1. C1 La2 N1 O5 Re1 (Pm): r²SCAN+rVV10 theoretical band gap 0.48 eV
2. PtGaGe (platinum gallium germanide) (Pnma): PBEsol theoretical band gap 0.00 eV
3. K1 Nb1 O6 Sr1 Ti1 (F-43m): HSE06 theoretical band gap 3.10 eV
4. CoCuAl<sub>2</sub> intermetallic (Fm-3m): r2SCAN theoretical band gap 0.00 eV
5. Ag1 Ba1 O9 P3 (P2<sub>1</sub>2<sub>1</sub>2<sub>1</sub>): HSE06 theoretical band gap 5.11 eV
6. ZrO(OH)<sub>2</sub>·6H<sub>2</sub>O (P2/m): r²SCAN+rVV10 theoretical band gap 4.33 eV
7. RbBr<sub>3</sub> (rubidium bromide) (Pnma): DD-r²SCANH with spin-orbit coupling theoretical band gap 4.40 eV
8. LiO<sub>2</sub> (lithium oxide) (I4/mmm): HSE06 theoretical band gap 0.91 eV
9. CsI2O5F (Cm): DD-r²SCANH with spin-orbit coupling theoretical band gap 5.10 eV
10. Na3 S3 Se1 V1 (Cc): HSE06 theoretical band gap 1.84 eV
11. Na<sub>2</sub>MgSnS<sub>4</sub> (sodium magnesium tin sulfide) (P2/m): DD-r²SCANH with spin-orbit coupling theoretical band gap 2.22 eV
12. YNi<sub>2</sub>Bi<sub>2</sub> intermetallic (P-3m1): r2SCAN theoretical band gap 0.00 eV